r²SCAN run on amorphous In-Ga-Zn oxide (In:Ga:Zn = 4:2:3), O atom (bonded to 2 In and 2 Zn; to 2 In and 1 Zn without the defect; 3.38 Å from the defect) at an O vacancy (charge +2; the missing O was bonded to 2 In, 1 Ga and 1 Zn; nearest metals In at 2.0 Å, Zn at 2.3 Å, Ga at 2.3 Å, In at 2.7 Å and In at 3.4 Å) (remark: not checked against measurements; a learned potential made the glass; the structure isn't a minimum in HSE06; without the cell's charged background, about 0.2 eV higher per unit of positive charge; with the core hole its sign may differ) finished: O 1s BE shift (initial state only) vs. mean O BE of the defect-free film = 0.15 eV, change in the atom's initial-state O 1s binding energy on introducing the defect = 0.34 eV
r²SCAN run on a-InGaZnO4 model prepared by cooling at 3 K/ps, O atom (neighbours Zn at 2.00 Å (which has 4 O), In at 2.02 Å (5 O), In at 2.11 Å (6 O); 2.62 Å from the defect) at an O vacancy holding two H (charge 0; as two H on metals; the missing O was bonded to 2 In and 1 Ga; nearest metals Ga at 1.9 Å, In at 2.0 Å, In at 2.5 Å, Zn at 3.1 Å and Ga at 3.4 Å) (remark: not checked against measurements; a learned potential made the glass; with the core hole its sign may differ) finished: O 1s BE shift (initial state only) vs. mean O BE of the defect-free film = -0.47 eV, change in the atom's initial-state O 1s binding energy on introducing the defect = -0.35 eV
r²SCAN run on amorphous multicomponent oxide with In, Ga and Zn cations in a mole ratio of 5:1:3, O atom (neighbours Zn at 1.97 Å (which has 4 O), Zn at 2.03 Å (4 O), In at 2.14 Å (5 O), In at 2.19 Å (5 O)), pristine, quenched model 3 (remark: not checked against measurements; a learned potential made the glass) finished: O 1s BE shift (initial state only) vs. mean O BE of the defect-free film = 0.18 eV
r²SCAN run on amorphous In-Ga-Zn oxide (In:Ga:Zn = 1:3:2), O atom (bonded to 3 Ga and 1 Zn; 3.77 Å from the defect) at an O vacancy holding two H (charge +2; as one H on metal and a hydroxyl; the missing O was bonded to 1 In, 1 Ga and 2 Zn; nearest metals Ga at 1.7 Å, Zn at 2.1 Å, Zn at 2.3 Å, In at 2.8 Å and Ga at 3.5 Å) (remark: not checked against measurements; a learned potential made the glass; without the cell's charged background, about 0.2 eV higher per unit of positive charge; with the core hole its sign may differ) finished: O 1s BE shift (initial state only) vs. mean O BE of the defect-free film = 0.91 eV, change in the atom's initial-state O 1s binding energy on introducing the defect = 0.17 eV
r²SCAN run on amorphous In-Zn oxide (In:Zn = 2:1), O atom (bonded to 2 In and 2 Zn; 2.78 Å from the defect) at an O vacancy holding two H (charge +2; as one H on metal and a hydroxyl; the missing O was bonded to 2 In and 2 Zn; nearest metals In at 2.0 Å, Zn at 2.1 Å, In at 2.7 Å, Zn at 3.3 Å and Zn at 3.4 Å) (remark: not checked against measurements; a learned potential made the glass; without the cell's charged background, about 0.2 eV higher per unit of positive charge; with the core hole its sign may differ) finished: O 1s BE shift (initial state only) vs. mean O BE of the defect-free film = -0.13 eV, change in the atom's initial-state O 1s binding energy on introducing the defect = 0.22 eV
r²SCAN run on amorphous In-Ga-Zn oxide (In:Ga:Zn = 3:1:1), O atom (bonded to 3 In and 1 Ga; 3.35 Å from the defect) at an O vacancy (charge 0; the missing O was bonded to 2 In and 1 Zn; nearest metals In at 1.7 Å, Zn at 1.8 Å, In at 1.9 Å, In at 3.3 Å and Zn at 3.3 Å) (remark: not checked against measurements; a learned potential made the glass; it may ionize in a larger cell; includes a lasting rearrangement of the glass; with the core hole its sign may differ) finished: O 1s BE shift (initial state only) vs. mean O BE of the defect-free film = -0.11 eV, change in the atom's initial-state O 1s binding energy on introducing the defect = 0.04 eV
r²SCAN run on amorphous multicomponent oxide with In, Ga and Zn cations in a mole ratio of 1:2:1, O atom (bonded to 3 Ga; 3.72 Å from the defect) at interstitial H (charge -1; as a hydroxyl; nearest metals Zn at 2.4 Å, Ga at 2.5 Å, Zn at 2.6 Å, Ga at 2.7 Å and Zn at 2.7 Å) (remark: not checked against measurements; a learned potential made the glass; it may ionize in a larger cell; metals trap two of the electrons, and in HSE06 such forms are almost never as stable as charge +1; without the cell's charged background, about 0.2 eV higher per unit of positive charge; with the core hole its sign may differ) finished: O 1s BE shift (initial state only) vs. mean O BE of the defect-free film = 0.78 eV, change in the atom's initial-state O 1s binding energy on introducing the defect = 0.10 eV
r²SCAN run on amorphous In-Ga-Zn oxide (In:Ga:Zn = 5:1:6), O atom (bonded to 2 In, 1 Ga and 1 Zn; 2.82 Å from the defect) at an O vacancy holding two H (charge 0; as two H on metals; the missing O was bonded to 1 In and 3 Zn; nearest metals Zn at 1.9 Å, Zn at 1.9 Å, In at 2.1 Å, Zn at 2.2 Å and In at 3.6 Å) (remark: not checked against measurements; a learned potential made the glass; with the core hole its sign may differ) finished: O 1s BE shift (initial state only) vs. mean O BE of the defect-free film = 0.14 eV, change in the atom's initial-state O 1s binding energy on introducing the defect = -0.04 eV
r²SCAN run on non-crystalline Ga2O3, O atom (bonded to 3 Ga; 2.65 Å from the defect) (the higher in shift of 2 such) at interstitial H (charge -1; as H on metal; nearest metals Ga at 1.6 Å, Ga at 2.8 Å, Ga at 2.9 Å, Ga at 3.0 Å and Ga at 3.2 Å) (remark: not checked against measurements; a learned potential made the glass; usually not the lowest form at this charge; without the cell's charged background, about 0.2 eV higher per unit of positive charge; with the core hole its sign may differ) finished: O 1s BE shift (initial state only) vs. mean O BE of the defect-free film = 0.81 eV, change in the atom's initial-state O 1s binding energy on introducing the defect = -0.05 eV
r²SCAN run on amorphous indium gallium oxide with an atomic In:Ga ratio of 1:5, O atom (bonded to 3 Ga; 2.77 Å from the defect) at interstitial H (charge -1; as a hydroxyl; nearest metals Ga at 2.6 Å, Ga at 2.6 Å, In at 2.8 Å, Ga at 3.1 Å and Ga at 3.1 Å) (remark: not checked against measurements; a learned potential made the glass; metals trap two of the electrons, and in HSE06 such forms are almost never as stable as charge +1; without the cell's charged background, about 0.2 eV higher per unit of positive charge; with the core hole its sign may differ) finished: O 1s BE shift (initial state only) vs. mean O BE of the defect-free film = -0.17 eV, change in the atom's initial-state O 1s binding energy on introducing the defect = 0.09 eV
r²SCAN run on amorphous indium zinc oxide with an atomic In:Zn ratio of 1:3, O atom (bonded to 4 Zn; 3.49 Å from the defect) at an O vacancy holding one H (charge +1; as H on metal; the missing O was bonded to 4 Zn; nearest metals Zn at 1.7 Å, Zn at 2.0 Å, Zn at 2.4 Å, Zn at 2.6 Å and Zn at 3.4 Å) (remark: not checked against measurements; a learned potential made the glass; includes a lasting rearrangement of the glass; without the cell's charged background, about 0.2 eV higher per unit of positive charge; with the core hole its sign may differ) finished: O 1s BE shift (initial state only) vs. mean O BE of the defect-free film = -0.09 eV, change in the atom's initial-state O 1s binding energy on introducing the defect = -0.28 eV
r²SCAN run on amorphous In-Ga-Zn oxide (In:Ga:Zn = 1:1:2), O atom (bonded to 2 In and 2 Zn; 2.59 Å from the defect) at an O vacancy holding one H (charge +1; as H on metal; the missing O was bonded to 2 In and 2 Zn; nearest metals Zn at 1.8 Å, In at 2.1 Å, In at 2.3 Å, Zn at 2.5 Å and In at 3.1 Å) (remark: not checked against measurements; a learned potential made the glass; without the cell's charged background, about 0.2 eV higher per unit of positive charge; with the core hole its sign may differ) finished: O 1s BE shift (initial state only) vs. mean O BE of the defect-free film = 0.58 eV, change in the atom's initial-state O 1s binding energy on introducing the defect = 0.09 eV
r²SCAN run on amorphous multicomponent oxide with In, Ga and Zn cations in a mole ratio of 2:3:1, O atom (bonded to 4 In; 2.94 Å from the defect) at an O vacancy (charge 0; the missing O was bonded to 2 In, 1 Ga and 1 Zn; nearest metals Ga at 1.6 Å, In at 1.7 Å, Zn at 2.1 Å, In at 2.5 Å and In at 3.5 Å) (remark: not checked against measurements; a learned potential made the glass; with the core hole its sign may differ) finished: O 1s BE shift (initial state only) vs. mean O BE of the defect-free film = -0.36 eV, change in the atom's initial-state O 1s binding energy on introducing the defect = 0.06 eV